When Al5C3N (space group P6_3mc) (+2% biaxial strain in the (0001) plane) is calculated with AK13, the mean high-frequency relative permittivity is 6.453 and the static refractive index n(0) averaged over directions is 2.540. When ordered PtI0.5Br1.5 (space group P1) (-2% biaxial strain in the (001) plane) is calculated with DFT (PBEsol) (remark: doubtful), the mean high-frequency relative permittivity is 8.815 and the static refractive index n(0) averaged over directions is 2.969. We ran r2SCAN meta-GGA on BeTe2Zn (space group Cm) and found that its mean high-frequency relative permittivity is 7.367 and its static refractive index n(0) averaged over directions is 2.714. When Li3Ba2SrP3 (space group R32) is calculated with DFT (PBEsol) (remark: doubtful), the mean high-frequency relative permittivity is 9.353 and the static refractive index n(0) averaged over directions is 3.058. When AlLiS2 (space group I-42d) is calculated with r2SCAN meta-GGA, the mean high-frequency relative permittivity is 3.997, the static refractive index n(0) averaged over directions is 1.999 and the birefringence (n_e − n_o) is 0.032. When As2Br2O6Ti (space group P-3) is calculated with r²SCAN+D3(BJ), the mean high-frequency relative permittivity is 4.215, the static refractive index n(0) averaged over directions is 2.053 and the birefringence (n_e − n_o) is 0.030. When O3Sr (space group Aea2) (+1.5% shear strain between [100] and [010]) is calculated with BLYP, the mean high-frequency relative permittivity is 2.985 and the static refractive index n(0) averaged over directions is 1.728. We ran r²SCAN+D3(BJ)-ATM on Cl2HfI4K2 (space group C2/m) and found that its mean high-frequency relative permittivity is 3.624 and its static refractive index n(0) averaged over directions is 1.904. We ran DFT (PBEsol) on AgIn2NaSe3Te (space group P1) (remark: doubtful) and found that its mean high-frequency relative permittivity is 8.225 and its static refractive index n(0) averaged over directions is 2.868. When Ga5InP7Sc (space group R3m) is calculated with DFT (PBEsol) (remark: doubtful), the mean high-frequency relative permittivity is 10.87 and the static refractive index n(0) averaged over directions is 3.296. When Pb2HgO2Cl2 (space group C2/m) is calculated with r2SCAN meta-GGA, the mean high-frequency relative permittivity is 4.776 and the static refractive index n(0) averaged over directions is 2.185. We ran r²SCAN+D3(BJ)-ATM on A-type La2O3 and found that its mean high-frequency relative permittivity is 4.448, its static refractive index n(0) averaged over directions is 2.109 and its birefringence (n_e − n_o) is -0.028. When it is measured, the electronic permittivity is 4 (from refractive index squared) and the refractive index is 2.